Calculated properties

Calculations on an In atom (with a share of the trapped electrons; neighbours O at 2.12, 2.15, 2.18 and 2.29 Å; nearest metal Ga at 2.66 Å; 1.68 Å from the defect) at an O vacancy with one H 3.4 Å away (charge -1; as H on metal; the missing O was bonded to 3 In and 1 Zn; the metals nearest to the vacant site are Ga at 1.6 Å, In at 1.7 Å, In at 2.4 Å, Zn at 3.0 Å and In at 3.6 Å) in a-In–Ga–Zn–O with cation ratio In:Ga:Zn = 2:1:1 with LAK ΔSCF on r2SCAN geometries (remark: not checked against measurements; a learned potential made the glass; metals trap two of the electrons, and in HSE06 such forms are almost never as stable as charge +1; without the cell's charged background, about 0.2 eV higher per unit of positive charge) yield a core-level In 3d binding-energy shift (relative to its element's mean in the defect-free film) of -0.51 eV.

With DFT-r2SCAN, we obtain for an O atom (bonded to 3 Ga; 2.65 Å from the defect) at interstitial H (charge -1; as a hydroxyl; nearest metals Ga at 2.4 Å, In at 2.7 Å, In at 2.8 Å, Ga at 3.0 Å and Ga at 3.1 Å) in a-In-Ga-O (cation ratio In:Ga = 1:1) (remark: not checked against measurements; a learned potential made the glass; it may ionize in a larger cell; metals trap two of the electrons, and in HSE06 such forms are almost never as stable as charge +1; without the cell's charged background, about 0.2 eV higher per unit of positive charge; with the core hole its sign may differ) an initial-state O 1s binding-energy shift (relative to its element's mean in the defect-free film) of 0.12 eV and an initial-state O 1s binding-energy shift (relative to the same atom without the defect) of 0.00 eV.

With LAK on r2SCAN geometries, we obtain for an O atom (bonded to 1 In, 1 Ga and 1 Zn at 1.82 to 2.07 Å) in a-In–Ga–Zn–O with cation ratio In:Ga:Zn = 2:3:1 (pristine structure from quench run 4) (remark: such values missed their lab check; a learned potential made the glass; the sign means little, as η is near 1) a quadrupole coupling C_Q of ¹⁷O of -5.14 MHz.

With harmonic transition-state theory on RPBE//rev-vdW-DF2, we obtain for the reaction MoCp2Cl2* → MoCpCl2* + (Cp)* on Mo(110) precovered with 1.7 (Cp) per nm² (slab area 1.75 × 10⁻¹⁴ cm² per cell) (remark: an adsorbed state may be short-lived; the path may rise further; only an estimate, as no saddle converged; may be too fast, as any rise to the separated fragments isn't counted) a log10 of the forward rate constant in s⁻¹ (200 °C) of 5.2, a log10 of the forward rate constant in s⁻¹ (300 °C) of 6.4 and a log10 of the forward rate constant in s⁻¹ (400 °C) of 7.3.

With PBEsol ΔSCF on r2SCAN+rVV10 geometries, we obtain for a surface Ti atom (bonded to 5 O, and to Cl of the adsorbate; 1.6 Å below the adsorbate-free surface's top heavy atom) beside intact adsorbed SiH2Cl2 on hydroxylated (001) face of anatase-phase TiO2 bearing 4.7 terminal OH groups per square nanometer (surface concentration Γ = 0.78 nm⁻²) (remark: its lab check passed, but had no case like this; the real surface's full reconstruction is left out; partly dissociated, with a bond stretched by over 18%; less sure for a transition metal in a compound) a core-level Ti 2p3/2 binding-energy shift (relative to the substrate's own line) of -0.07 eV.

Calculations on a C atom (bonded to 3 H and S) of intact adsorbed MeSH on fluorinated (-111) surface of monoclinic HfO2 with 18.3 F atoms per nm² (surface concentration Γ = 0.76 nm⁻²) with r2SCAN+rVV10 (remark: the surface is metastable, as it has a lower form; a bond of the surface opens) yield a bond length C-H of 1.09 Å, a bond length C-S of 1.82 Å and a height above the adsorbate-free surface's top heavy atom of 1.3 Å.

With RPBE, we obtain for interstitial C in the Σ9 (221)[1-10] symmetric tilt GB of CsCl-structure RuAl (Γ = 1/0.80 atoms/nm²) (remark: not checked against measurements; the fracture surfaces are metastable; the host has moments that may be an artifact) a Rice-Wang change in the work of separation per solute atom (negative if embrittling) (solute at its most stable site on either fracture surface) of -0.62 eV.

With a mean-field microkinetic model on r2SCAN+rVV10//rev-vdW-DF2 (worse than guessing on published processes), we obtain for Ir thermal ALD on Ir(111) with IrH(PF3)4 as the precursor and N2H4 as the co-reactant (doses: 10 Pa for 2 s then 100 Pa for 10 s, with 5 s purges) (remark: this model missed its lab check; near this end, growth that counts as self-limited may still rise with the dose) a lowest temperature of the ALD window (scanned from 50 to 400 °C) of 375 °C and a highest temperature of the ALD window (scanned from 50 to 400 °C) of 375 °C.

With PBEsol on HSE06 geometries, we obtain for an Y–O defect pair (Y(Al)–O(i)) in alpha-aluminum oxide (+2 charge state, S = 1, near-C1 symmetry) a net spin on all the Al atoms of 0.01 electrons, a net spin on all the O atoms of 1.98 electrons and a net spin on all the Y atoms of 0.01 electrons.

Calculations on Si(OH)3-Si(GeH3)3 in water (unreacted, with the bond to be attacked shown as a dash) with B3LYP-D4/C-PCM yield a Si-Si distance (bond to the leaving group) of 2.329 Å.

With LAK on r2SCAN geometries, we obtain for an O atom (bonded to 4 In; 3.02 Å from the defect) at interstitial H (charge -1; as a hydroxyl; nearest metals Zn at 2.2 Å, In at 2.3 Å, In at 2.4 Å, In at 2.6 Å and Zn at 2.7 Å) in a-In-Zn-O (cation ratio In:Zn = 2:1) (remark: such values missed their lab check; a learned potential made the glass; it may ionize in a larger cell; metals trap two of the electrons, and in HSE06 such forms are almost never as stable as charge +1; includes a lasting rearrangement of the glass) a quadrupole coupling C_Q of ¹⁷O of 2.97 MHz.

With harmonic transition-state theory on r2SCAN+rVV10//rev-vdW-DF2, we obtain for the reaction SiH3Cl* → SiH3* + Cl* on Si-terminated CoSi2(111) precovered with 1.8 PF3 per nm² (1.12 nm² cell) (remark: the same calculation in rev-vdW-DF2 missed its lab check on clean surfaces' barriers) a log10 of the forward rate constant in s⁻¹ (200 °C) of 3.9, a log10 of the forward rate constant in s⁻¹ (300 °C) of 5.3, a log10 of the forward rate constant in s⁻¹ (400 °C) of 6.3, a log10 of the backward rate constant in s⁻¹ (300 °C, per site at unit coverages) of -0.9 and a log10 of the reaction probability per collision from the gas (300 °C, if the layer doesn't block it) of -6.9.

With DFT-HSE06, we obtain for Se substituting for O (Se(O)) in monoclinic zirconium dioxide (space group P21/c) (charge -1, spin 1/2, on the O site with 3 Zr at a mean 2.09 Å, about C1 symmetry, nucleus: Zr with 7 O at 2.06 to 2.31 Å, 5.59 Å from the atom with the most spin) (remark: not checked against measurements) a quadrupole coupling eQVzz/h of ⁹¹Zr of -25.8 MHz and a field-gradient asymmetry η of 0.33.

Calculations on an O vacancy in amorphous Al-Sn-Zn oxide (Al:Sn:Zn = 1:2:4) (12 sampled sites that can trap electrons, Fermi level at the conduction band minimum) with DFT-r2SCAN (remark: a learned potential made the glass; not checked against measurements) yield a share of sites whose stable charge is +2 of 50 % and a share of sites whose stable charge is 0 of 50 %.

Calculations on Mg on Ga's site next to interstitial Ga in β-Ga2O3 (space group C2/m) (in its lowest form at each charge) with DFT-HSE06 (remark: not checked against measurements) yield a transition level above valence band (+2/0) of 4.16 eV, a pressure coefficient of the transition level's height above the valence band (+2/0) of 39 meV/GPa and a pressure coefficient of the transition level's depth below the conduction band (+2/0) of 8 meV/GPa.

Calculations on the aqueous Ti(OH)3-OTi(OH)3 + HF2⁻ reaction (Ti–O cleavage, TiO2 cluster model) (without additional explicit water molecules, etchant 1 mol L⁻¹, route in which the metal binds the incoming group first) with PBE0-D3(BJ)/SMD//B3LYP-D4 (remark: this method missed its lab check; includes the metal's uptake of water; the metal may hold too few waters; with so few waters the separated reactants lie too high, so the etchant seems too reactive; forms with a further bridge, which can be much lower, were left out) yield a Gibbs energy of the product complex relative to the separated reactants (25 °C) of -27.4 kJ/mol.

With transition-state theory on HSE06-D3(BJ)//r2SCAN+rVV10 with a CCSD(T) cluster correction, we obtain for the etch step (*N)2(*NH)Si(CH3) + HF(g) → (*N)2(*NH)SiF + CH4(g) (HF replacing CH3) on β-Si3N4(0001) surface with 6.0 NH2 groups and 6.0 NH groups per nm² (simulation box with 1.50 nm² in-plane area) (remark: r2SCAN+rVV10 missed its lab check on barriers; a higher saddle may lie on the way) a log10 of the rate of crossing the barrier in s⁻¹ (from the gas at 1 Torr, per free site, 250 °C) of -13.7, a log10 of the rate of crossing the barrier in s⁻¹ (from the gas at 1 Torr, per free site, 600 °C) of -6.9, a log10 of the rate constant of crossing the barrier in s⁻¹ (from the adsorbed state, 25 °C) of -28.0, a log10 of the rate constant of crossing the barrier in s⁻¹ (from the adsorbed state, 250 °C) of -10.2 and a log10 of the rate constant of crossing the barrier in s⁻¹ (from the adsorbed state, 600 °C) of -0.7.

With HSE06 at r2SCAN's lattice, we obtain for a vacancy–H defect pair (V(As)–H(i)) in zinc-blende aluminum arsenide (space group F-43m) (defect charge -1, Cs point symmetry) a bond length H-Al (the shortest at the defect, 64-site cell, one k-point) of 1.633 Å.

Calculations on SiH3Cl adsorbed on the Cp-precovered, Ni/Si-terminated NiSi(111) surface (1.9 Cp/nm²) (slab area 1.54 × 10⁻¹⁴ cm² per cell) with optB88-vdW//rev-vdW-DF2 (remark: the same calculation in rev-vdW-DF2 missed its lab check on clean surfaces; an adsorbed state may be short-lived) yield an adsorption energy (negative if bound) of -0.45 eV.

With DFT-r2SCAN, we obtain for O-on-P substitution at the In-core perfect 60° dislocation of indium phosphide (space group F-43m) (Burgers vector 1/2⟨110⟩, line along ⟨110⟩, glide plane (111), core structure: glide set, with a 5/7 ring and a single period, one defect per 16.7 Å of line) (remark: not checked against measurements) a transition level above the bulk valence band (+1/0, in the bulk) of 0.87 eV.

With DFT-PBEsol, we obtain for perovskite SrZrO3 with 4 Hf for Zr in 8 formula units (one quasi-random cell, stress-free, space group P-1) (remark: not checked against measurements) a lowest zone-center optical phonon (40-atom cell, no LO-TO splitting) of 67 cm-1 and a highest zone-center optical phonon (40-atom cell, no LO-TO splitting) of 794 cm-1.

With DFT (LDA), we obtain for (Nb, N) co-substituted perovskite BaTiO3 (1 Nb on Ti sites and 1 N on O sites per 8 formula units) (most favorable arrangement found, cell and ions relaxed, space group Cm (No. 8), referred to pseudo-cubic axes a ≤ b ≤ c) (remark: not checked against measurements) a lattice constant a of 3.954 Å, a lattice constant b of 3.954 Å, a lattice constant c of 3.997 Å, a volume per formula unit of 62.48 Å³, a mean bond angle at the anions that join octahedra of 173.4 degrees and a largest deviation of a cell angle from 90° of 0.1 degrees.

Calculations on *PH2 → *PH + *H on NiAl(100) (Al-terminated) with r2SCAN+rVV10//rev-vdW-DF2 (remark: not checked against measurements) yield a reaction energy (each species adsorbed separately) of -0.94 eV.

With TASK on r2SCAN geometries, we obtain for oxygen-doped 4H-SiC (P6_3mc) with [O_Si] = 7.6×10²⁰ cm⁻³ (1.56% of that sublattice) (neutral charge state, periodic dopant images, hexagonal site coordinated by 4 C, cell held at the pristine r2SCAN lattice, point symmetry m (Cs), SOC neglected) (remark: not checked against measurements; another form is close in energy, and other methods may prefer it; one dopant per cell can't show mixed charge states) a number of free carriers per dopant in the host's bands of 0.00.

With r2SCAN ΔSCF on r2SCAN+rVV10 geometries, we obtain for a C atom (in C2H5; bonded to 3 H and C) of the adsorbed product of the step Ge-H* + ZnEt2 → Ge-Et* + ZnHEt on H-terminated Ge(100)-(2×1) (one H per dimer atom) (surface concentration Γ = 0.78 nm⁻²) (remark: the product may have lower forms) a core-level C 1s binding energy (from the vacuum level of the adsorbate-free surface, calibrated to one measured line) of 289.32 eV.

With DFT-HSE06, we obtain for a Si–vacancy defect pair (Si(Ga)–V(Ga)) in IGZO (space group P2/m) (cation-ordered structure, total magnetic moment 1 μB for q = -1 and 0 μB for q = -2, metastable configuration at q = -1) (remark: one charge is never the lowest (negative U); such values missed their lab check) an emission width at 0 K (hole capture at charge -2) of 0.36 eV.

Calculations on Ni migration by the vacancy mechanism in ZrC (space group Fm-3m) (on Zr's site, paired with a vacancy of Zr) with DFT-r2SCAN (remark: this method missed its lab check; a lower path may be missing) yield an activation energy of diffusion at a fixed vacancy concentration of 1.95 eV.

With DFT-PBEsol, we obtain for vacancy-compensated Zn-doped Hf0.5Zr0.5O2 (monoclinic, P21/c) with 3.12% Zn on cation sites and 1.56% vacancies on O sites (lattice-matched to the polar phase's (001) plane under +2% biaxial strain, own minimum-energy orientation, cation disorder from a single Zr16Hf15ZnO63 SQS) (remark: not checked against measurements) an energy relative to the polar Pca21 film of -84.7 meV per formula unit.

Calculations on Cr substituting for Ga (Cr(Ga)) in luzonite Ga0.75Al0.25As (ordered alloy, chemical potentials referenced to the elemental phases) with DFT-HSE06 (remark: a hybrid suits this metal reservoir poorly; not checked against measurements) yield a formation energy with Fermi level in mid gap of 1.35 eV, a most stable charge with Fermi level in mid gap of -1 e, a formation energy with Fermi level at valence band top (charge +1) of 1.36 eV, a formation energy with Fermi level at valence band top (charge 0) of 1.51 eV and a formation energy with Fermi level at valence band top (charge -1) of 2.19 eV.

With PBEsol ΔSCF on r2SCAN geometries, we obtain for S on N's site next to S on N's site in BN (space group F-43m) (charge 0, atom: B with 2 N at 1.49 to 1.51 Å, 1 B at 1.64 Å and 2 S at 1.73 to 2.23 Å, 1.7 Å from the defect) (remark: such values missed their lab check, which had only other elements) a core-level B 1s binding-energy shift (relative to the perfect crystal) of -2.37 eV.

Calculations on a Zn atom (bonded to 4 O; 3.96 Å from the defect) at an O vacancy (charge +2; the missing O was bonded to 1 In and 3 Zn; nearest metals Zn at 1.8 Å, Zn at 2.0 Å, Zn at 2.2 Å, In at 2.4 Å and Ga at 3.5 Å) in a-In–Ga–Zn–O with cation ratio In:Ga:Zn = 1:1:4 with HSE06 on r2SCAN geometries (remark: such values missed their lab check; a learned potential made the glass) yield a quadrupole coupling C_Q of ⁶⁷Zn of -18.6 MHz.

Calculations on the reaction 2 Co(tmeda)Cl2(g) + 13 AlH3(N(CH3)3)(g) → Co2Al9(s) + 4 AlCl(g) + 13 N(CH3)3(g) + 4 C2H4(g) + 4 HCN(g) + 51/2 H2(g) (tmeda: tetramethylethylenediamine) with optB88-vdW//rev-vdW-DF2 (remark: this method missed its lab check, putting depositions too far uphill) yield an electronic reaction energy of 11.87 eV, a reaction free energy with each gas at 1 bar (200 °C) of -13.51 eV, a reaction free energy with each gas at 1 bar (300 °C) of -18.15 eV and a reaction free energy with each gas at 1 bar (400 °C) of -22.83 eV.